We ran r2SCAN on the (100) surface of YB6 [Pm-3m] and found that its surface energy per unit area is 2.11 J/m^2.
When Li3NbO4 [I-43m] is calculated with r2SCAN, the theoretical band gap Eg is 4.48 eV.
We ran r2SCAN+D4 on rhombohedral Bi10Se3 [R-3m] and found that its crystal density is 8.96 g/cm³, its E_hull (compound itself excluded from the hull) is 13 meV/atom and its density of states at the Fermi energy is 0.07 per eV per atom.
We ran r2SCAN+U on tetragonal copper(II) tantalate [P42/mnm] and found that its largest atomic magnetic moment is 0.77 μB, its saturation magnetic polarisation Js is 0.00 T and its magnetic energy difference ΔE = E_other − EFM (lowest-energy other order) is -9 meV per magnetic atom.
When orthorhombic CsGaP [Immm] is calculated with r2SCAN, the Λ50 at 300 K (phonon BTE, r2SCAN) is 8.9 nm, the fractional four-phonon contribution to the inverse lifetime of heat-carrying phonons at 300 K from Boltzmann transport theory at the r2SCAN level is 18.8 % and the r2SCAN gain in phonon thermal conductivity at 300 K with all elements monoisotopic is 0.6 %.
We ran r2SCAN+rVV10 on orthorhombic SrLaGa3 [Cmcm] and found that its crystal density is 5.51 g/cm³, its E_hull (compound itself excluded from the hull) is 12 meV/atom, its cohesive energy per atom is 3.73 eV per atom and its density of states at the Fermi energy is 0.52 per eV per atom.
We ran r2SCAN, from the Fermi surface on MoRu3 [P-6m2] and found that its mean plasma frequency is 7.03 eV.
We ran r2SCAN+rVV10 on Cs2SnTe5 [I4/mcm] and found that its net magnetic moment μ is 0.00 μ_B/atom.
We ran r2SCAN on monoclinic Sc6Se2S [P21/c] and found that its minimum over directions of the r2SCAN phonon-limited resistivity ρ at 300 K is 132.16 μΩ-cm.
When monoclinic tin hexaselenohypodiphosphate [P21/c] is calculated with r2SCAN+rVV10, the modulus of rigidity (G) is 15 GPa and the Young's modulus E is 37 GPa.
We ran r2SCAN+U on triclinic Ca3Cu2(AsO4)4 [P1] and found that its bulk modulus is 39 GPa.
When an orthorhombic calcium selenate(001) slab [Pbcn] is calculated with r2SCAN, the IP is 7.69 eV.